Calculated properties

According to HSE06, LaIrZn (P-6m2) (+2.4% uniaxial strain along [1-100]) has a calculated band gap of 0.0 eV. According to PBEsol+DMFT, tetragonal CuNTi2Zr (P4/mmm) has a calculated band gap of 0.0 eV.